Computed values

- Mg2 S4 Zr1 [Cmmm], gap: own, wavelength: 589, thickness: 500: r²SCAN calculated Kane energy at the minimum direct band gap 1.53 eV
- Cs1 Lu1 O2 [I-42d], gap: HSE06, wavelength: 589, thickness: 500: r²SCAN calculated Kane energy at the minimum direct band gap 0.00 eV